crystal	space group	case	method	remark	result
HfPd3Au2	Cmmm	-	DFT-r2SCAN	without LO-TO splitting	highest optical phonon frequency at Γ 172 cm⁻¹
In2GaB6	R-3m, no. 166	-	SG4	-	K_0 140 GPa
Ba2ZrTiSe6	Fm-3m, no. 225	-	DFT-r2SCAN	-	ρ_calc 5.383 g/cm^3; average nearest-neighbor distance ⟨d_NN⟩ 2.759 Å; cell parameter a 10.31 Å; average Se-site bond length (2 nearest neighbors) 2.577 Å
Pb4Hg2Se2TeS3	C2	-	DFT-PBEsol	-	volume 27.2 Å3/atom
BaPdHgGa	R3m, no. 160	-	DFT-r2SCAN	-	volume 26.1 Å3/atom
gamma-TiCu	-	biaxial ε_∥ = -1.2%, (100) plane	DFT-r2SCAN	-	average DOS within approximately ±0.2 eV of the Fermi level 0.570 states/eV per atom; avg. Fermi velocity v_F 3.950 10⁵ m/s; energy difference ΔE with respect to the unstrained lattice 2.386 meV atom⁻¹; average in-plane normal stress (+ tensile, − compressive) -2.353 GPa
LaY4	I4/m, no. 87	-	rVV10	-	average DOS within approximately ±0.2 eV of the Fermi level 1.698 states/eV per atom
Y2MoAl3	R-3m, no. 166	in the unit cell of Sc2MoAl3	DFT-r2SCAN	-	phonon contribution to the basal-plane electrical resistivity at 300 K 45.37 μΩ cm; c-axis resistivity due to electron-phonon scattering at 300 K 47.50 μΩ cm; λ_e-ph 0.530; electronic mean free path ℓ at 300 K 4.085 nm